DFT results

crystal & case & method & remark & E(TS) − E(adsorbed reactants) [eV] & overall energy barrier including desorption (largest rise from any state to a subsequent one) [eV] \\
\hline
(101) face of α-cristobalite (SiO₂) bearing 4.9 single silanols (≡Si–OH) per square nanometre & reaction O-Al(acac)2* + H2O + H2O → O-Al(OH)(acac)* + Hacac + H2O (co-reactant's ligand exchange; following O-H* + Al(acac)3 → O-Al(acac)2* + Hacac; the grafted Al is bonded to one O of the surface), 1.63 nm² cell & RPBE//r²SCAN+rVV10 & r2SCAN+rVV10 missed its lab check on barriers; no saddle was found & 0.23 & 0.89 \\